First-principles data

Pca2₁ ZrO<sub>2</sub> with Sc on 9.38% and V on 9.38% of the cation sites, fully relaxed Zr<sub>26</sub>Sc<sub>3</sub>V<sub>3</sub>O<sub>64</sub> supercell, one special quasi-random structure by r2SCAN+rVV10 → mean Born effective charge on Sc atoms 4.09 e, mean Born effective charge on Zr atoms 5.42 e, mean Born effective charge on V atoms 5.57 e, mean Born effective charge on O atoms -2.65 e
HfO<sub>2</sub> (polar orthorhombic Pca2₁) doped with Sc on 6.25% of the cation sublattice and charge-balanced by vacancies on 1.56% of O sites, (111) film, equibiaxial strain -2%, one SQS realization, cell contents Hf<sub>30</sub>Sc<sub>2</sub>O<sub>63</sub> by r2SCAN+rVV10 → mean Born effective charge on Sc atoms 3.91 e, mean Born effective charge on Hf atoms 5.18 e, mean Born effective charge on O atoms -2.59 e
tetragonal HfO<sub>2</sub> in P42/nmc with Sc at 6.25% of the cation sites, compensating O vacancies at 1.56% and non-compensating O vacancies at 3.12% of the O sites, fully relaxed Hf<sub>30</sub>Sc<sub>2</sub>O<sub>61</sub> supercell, one special quasi-random structure by r2SCAN+rVV10 (remark: the tetragonal cell is distorted, and is tetragonal only on average) → mean Born effective charge on Sc atoms 3.50 e, mean Born effective charge on Hf atoms 5.11 e, mean Born effective charge on O atoms -2.63 e
monoclinic (P21/c) Hf0.5Zr0.5O2 with Sc on 6.25% of the cation sites and compensating vacancies on 1.56% of the O sites, clamped to the polar phase's (001) plane at +3% biaxial strain, in its own lowest orientation, one quasi-random Hf15Zr15Sc2O63 cell by r2SCAN+rVV10 → mean Born effective charge on Sc atoms 3.89 e, mean Born effective charge on Hf atoms 5.13 e, mean Born effective charge on Zr atoms 5.22 e, mean Born effective charge on O atoms -2.59 e
Sc-doped m-Hf<sub>0.75</sub>Zr<sub>0.25</sub>O<sub>2</sub> (P21/c), 6.25 cat% Sc, with 1.56% compensating O vacancies, fully relaxed Hf<sub>23</sub>Zr<sub>7</sub>Sc<sub>2</sub>O<sub>63</sub> supercell, one special quasi-random structure by r2SCAN+rVV10 → mean Born effective charge on Sc atoms 3.87 e, mean Born effective charge on Hf atoms 5.13 e, mean Born effective charge on Zr atoms 5.19 e, mean Born effective charge on O atoms -2.57 e
monoclinic (P21/c) HfO2 with Sc on 12.5% of the cation sites and compensating vacancies on 3.12% of the O sites, stress-free, one quasi-random Hf28Sc4O62 cell by r2SCAN+rVV10 → mean Born effective charge on Sc atoms 3.86 e, mean Born effective charge on Hf atoms 5.07 e, mean Born effective charge on O atoms -2.54 e
Pca2₁ ZrO<sub>2</sub> with Sc on 6.25% and Ta on 6.25% of the cation sites, fully relaxed Zr<sub>28</sub>Sc<sub>2</sub>Ta<sub>2</sub>O<sub>64</sub> supercell, one special quasi-random structure by r2SCAN+rVV10 → mean Born effective charge on Sc atoms 4.06 e, mean Born effective charge on Zr atoms 5.38 e, mean Born effective charge on Ta atoms 6.28 e, mean Born effective charge on O atoms -2.68 e
Hf<sub>0.25</sub>Zr<sub>0.75</sub>O<sub>2</sub> (polar orthorhombic Pca2₁) doped with Sc on 6.25% of the cation sublattice and charge-balanced by vacancies on 1.56% of O sites, fully relaxed Zr<sub>23</sub>Hf<sub>7</sub>Sc<sub>2</sub>O<sub>63</sub> supercell, one special quasi-random structure by r2SCAN+rVV10 → mean Born effective charge on Sc atoms 3.94 e, mean Born effective charge on Zr atoms 5.33 e, mean Born effective charge on Hf atoms 5.22 e, mean Born effective charge on O atoms -2.65 e
ZrO<sub>2</sub>, tetragonal, S.G. P42/nmc, cation sites 12.5% Sc and 12.5% Nb, fully relaxed Zr<sub>24</sub>Sc<sub>4</sub>Nb<sub>4</sub>O<sub>64</sub> supercell, one special quasi-random structure by r2SCAN+rVV10 → mean Born effective charge on Sc atoms 4.11 e, mean Born effective charge on Zr atoms 5.48 e, mean Born effective charge on Nb atoms 6.12 e, mean Born effective charge on O atoms -2.69 e
monoclinic (P21/c) HfO2 with Sc on 3.12% of the cation sites and H on 1.56% of the anion sites, stress-free, one quasi-random Hf31ScO63H cell by r2SCAN+rVV10 → mean Born effective charge on Sc atoms 3.88 e, mean Born effective charge on Hf atoms 5.12 e, mean Born effective charge on O atoms -2.57 e, mean Born effective charge on H atoms -0.90 e
wurtzite AlN with Sc on 33.3% of the cation sites, with the dopants confined to every second basal plane, stress-free, Al32Sc16N48 cell by r2SCAN+rVV10 → mean Born effective charge of Sc, ⊥ c 3.11 e, Z*<sub>33</sub>(Sc), mean, with axis 3 along c 3.09 e, mean Born effective charge of Al, ⊥ c 2.62 e, Z*<sub>33</sub>(Al), mean, with axis 3 along c 2.75 e, mean Born effective charge of N, ⊥ c -2.78 e, Z*<sub>33</sub>(N), mean, with axis 3 along c -2.86 e
Sc-doped tetragonal (P42/nmc) ZrO<sub>2</sub> with Sc on 6.25% of cation sites and compensating vacancies on 1.56% of O sites, in-plane lattice fixed to the polar phase's (111) plane at -2% biaxial strain, most stable orientation of this phase, one Zr<sub>30</sub>Sc<sub>2</sub>O<sub>63</sub> special quasirandom structure by r2SCAN+rVV10 → mean Born effective charge on Sc atoms 3.99 e, mean Born effective charge on Zr atoms 5.40 e, mean Born effective charge on O atoms -2.70 e